First-principles data

| compound | space group | system | functional | remark | result |
|---|---|---|---|---|---|
| In7AlSb8 | F-43m | interstitial Cu | a hydrogen-like model (on r2SCAN+rVV10's band mass) | a hydrogen-like estimate | donor energy level below the bottom of the conduction band 0.00 eV; depth of the defect's deepest level from the nearer band edge 0.00 eV |
| cubic pyrochlore Y2Ge2O7 | - | vanadium dopant on an Y site | r2SCAN, against HSE06's band edges | - | donor energy level below the bottom of the conduction band 2.73 eV; acceptor level above the VBM 4.11 eV; depth of the defect's deepest level from the nearer band edge 2.46 eV |
| trigonal Te | P3121 | interstitial Cu | a hydrogen-like model (on r2SCAN+rVV10's band mass) | a hydrogen-like estimate | donor energy level below the bottom of the conduction band 0.00 eV; depth of the defect's deepest level from the nearer band edge 0.00 eV |
| tetragonal CdP2 | - | F_i center | r2SCAN, against HSE06's band edges | - | donor energy level below the bottom of the conduction band 1.49 eV; acceptor level above the VBM 0.65 eV; depth of the defect's deepest level from the nearer band edge 0.65 eV |
| SrAl4O7 | C2/c | Ni on Al's site | r2SCAN, against HSE06's band edges | - | donor energy level below the bottom of the conduction band 4.82 eV; acceptor level above the VBM 2.58 eV; depth of the defect's deepest level from the nearer band edge 2.58 eV |
| ZrCa4N4 | P-1, triclinic | Y_Ca center | a hydrogen-like model (on r2SCAN's band mass) | a hydrogen-like estimate | donor energy level below the bottom of the conduction band 0.03 eV; depth of the defect's deepest level from the nearer band edge 0.03 eV |
| HgCu2GeTeS3 | Cm, monoclinic | Cr_Cu center | r2SCAN, against HSE06's band edges | - | donor energy level below the bottom of the conduction band 0.11 eV; depth of the defect's deepest level from the nearer band edge 0.11 eV |
| AlSiTe | R-3m, rhombohedral | Mg_i center | r2SCAN+rVV10, against HSE06's band edges | - | donor energy level below the bottom of the conduction band 0.18 eV; depth of the defect's deepest level from the nearer band edge 0.69 eV |